First-principles data

| Compound | Symmetry | Case | Theory | Remark | Result |
|---|---|---|---|---|---|
| HgZn2Te3 | P3m1, #156 | - | hybrid DFT (HSE06) | - | average volume per atom 31.1 Å^3/atom |
| KCaBiI6 | P312, #149 | biaxial ε∥ = +1.6%, (0001) plane | DFT (PBEsol) | without LO-TO splitting | highest phonon wavenumber at q = 0 (without LO–TO splitting) 175 cm⁻¹ |